{"compound": "HgSbAs", "space_group": "R3m", "system": "holes", "method": "r2SCAN with spin–orbit coupling", "remark": "The undoped crystal's own electrons and holes change the coefficient by 10 μV/K or more up to 10²¹ per cm³ at 300 K, up to 10²¹ at 600 K and up to 10²¹ at 900 K, and the second set's often at heavier doping and lower temperature too. Those values, of which some even have their sign reversed, hang on the overlap, and on giving electrons and holes the same relaxation time. r2SCAN can close a real gap. HSE06 gives these bands no gap", "Seebeck coefficient at 600 K (doping 1e+18 per cm³) [μV/K]": -36, "Seebeck coefficient at 600 K (doping 1e+19 per cm³) [μV/K]": -35, "Seebeck coefficient at 600 K (doping 1e+20 per cm³) [μV/K]": -34, "Seebeck coefficient at 600 K (doping 1e+21 per cm³) [μV/K]": -4}
{"compound": "layered perovskite TiYNaO₄", "space_group": "#57", "system": "hole-type charge carriers", "method": "HSE06 with spin–orbit coupling", "highest power factor over relaxation time (300 K) [×10¹⁰ W/(m K² s)]": 5.9, "highest power factor over relaxation time (600 K) [×10¹⁰ W/(m K² s)]": 13, "highest power factor over relaxation time (900 K) [×10¹⁰ W/(m K² s)]": 23}
{"compound": "rhombohedral AlGaAsP", "space_group": "#160", "system": "electron transport", "method": "HSE06 with spin–orbit coupling", "Seebeck coefficient at 600 K (doping 1e+18 per cm³) [μV/K]": -591, "Seebeck coefficient at 600 K (doping 1e+19 per cm³) [μV/K]": -394, "Seebeck coefficient at 600 K (doping 1e+20 per cm³) [μV/K]": -206, "Seebeck coefficient at 600 K (doping 1e+21 per cm³) [μV/K]": -81}
{"compound": "orthorhombic Ag₃N₅O₆", "space_group": "#36", "system": "electron transport", "method": "r2SCAN with spin–orbit coupling", "Seebeck coefficient at 300 K (doping 1e+18 per cm³) [μV/K]": -656, "Seebeck coefficient at 300 K (doping 1e+19 per cm³) [μV/K]": -458, "Seebeck coefficient at 300 K (doping 1e+20 per cm³) [μV/K]": -263, "Seebeck coefficient at 300 K (doping 1e+21 per cm³) [μV/K]": -96}